Computed values

DFT-PBEsol run on Sc-doped rutile TiO2 (3 Sc on Ti sites and 1 on interstitial sites per 12 f.u.), lowest-energy configuration found, relaxed to zero stress, space group P1, ideal rutile axes with a ≤ b, single domain at 0 K and constant strain (remark: the same calculation in r2SCAN+rVV10 missed its lab check; the rutile cell can't hold a distortion that may lower it; undoped rutile TiO2 comes out much too soft) finished: min. principal dielectric constant (static) = 37.8, intermediate principal component of the diagonalized static dielectric tensor = 43.9, ε_static (largest eigenvalue) = 86.2
DFT (LDA) run on rock-salt MgO with 8 Be for Mg in 16 formula units, one quasi-random cell, stress-free, space group P1, pseudocubic axes a ≤ b ≤ c, single domain at 0 K and fixed strain (remark: the same calculation in r2SCAN+rVV10 missed its lab check; the rock-salt cell is probably only metastable; r2SCAN+rVV10 misses the rise in permittivity seen in real (Be,Mg)O films) finished: min. principal dielectric constant (static) = 9.13, intermediate principal component of the diagonalized static dielectric tensor = 10.6, ε_static (largest eigenvalue) = 18.4
DFT (LDA) run on perovskite polymorph of GdScO3, (001) film at +3% biaxial strain, space group Cc, pseudocubic axes a ≤ b, single domain at 0 K and fixed strain (remark: not checked against measurements) finished: min. principal dielectric constant (static) = 17.6, intermediate principal component of the diagonalized static dielectric tensor = 19.2, ε_static (largest eigenvalue) = 20.9
r2SCAN+rVV10 with PBEsol's Born charges and ε∞ run on TiO2 in its rutile form, (110) film strained 50% of the way to the lattice of RuO2, space group Cmm2, the ideal rutile cell's axes a ≤ b, single domain at 0 K and fixed strain (remark: this method missed its lab check; functionals disagree on how polar it is; the cell is polar, so this may be a frozen ferroelectric's response; undoped rutile TiO2 comes out much too soft) finished: min. principal dielectric constant (static) = 212, intermediate principal component of the diagonalized static dielectric tensor = 411, ε_static (largest eigenvalue) = 500
r2SCAN+rVV10 with PBEsol's Born charges and ε∞ run on SrTiO3–BaTiO3 perovskite superlattice with (110) orientation, 1 and 3 cation planes in turn, stress-free, space group Pm, pseudocubic axes a ≤ b, single domain at 0 K and fixed strain (remark: this method missed its lab check; the cell is polar, so this may be a frozen ferroelectric's response; omits the quantum motion that keeps real SrTiO3 non-polar) finished: min. principal dielectric constant (static) = 39.1, intermediate principal component of the diagonalized static dielectric tensor = 72.5, ε_static (largest eigenvalue) = 100
DFT (LDA) run on perovskite BaTiO3 (1 V_Ba + 2 H_i, 8-f.u. supercell), stress-free P1 cell, most stable ordering found, pseudocubic frame with a ≤ b ≤ c, single-domain state at 0 K, strain held fixed (remark: the same calculation in r2SCAN+rVV10 missed its lab check; the cell is polar, so this may be a frozen ferroelectric's response) finished: min. principal dielectric constant (static) = 31.1, intermediate principal component of the diagonalized static dielectric tensor = 42.8, ε_static (largest eigenvalue) = 95.9
r2SCAN+rVV10 with PBEsol's Born charges and ε∞ run on TiO2 in the rutile structure with Sc on 1 of the Ti sites and F on 1 of the O sites in 8 formula units, stress-free orthorhombic cell (Imm2), most stable ordering examined, axes of the rutile prototype with a ≤ b, constant-strain values for one domain at 0 K (remark: this method missed its lab check; undoped rutile TiO2 comes out much too soft) finished: min. principal dielectric constant (static) = 73.2, intermediate principal component of the diagonalized static dielectric tensor = 89.9, ε_static (largest eigenvalue) = 138
DFT-PBEsol run on a (001) superlattice of rutile TiO2 and GeO2, 3 and 3 cation planes in turn, stress-free, space group Amm2, the ideal rutile cell's axes a ≤ b, single domain at 0 K and fixed strain (remark: the same calculation in r2SCAN+rVV10 missed its lab check; the cell is polar, so this may be a frozen ferroelectric's response; undoped rutile TiO2 comes out much too soft) finished: min. principal dielectric constant (static) = 26.8, intermediate principal component of the diagonalized static dielectric tensor = 36.2, ε_static (largest eigenvalue) = 57.9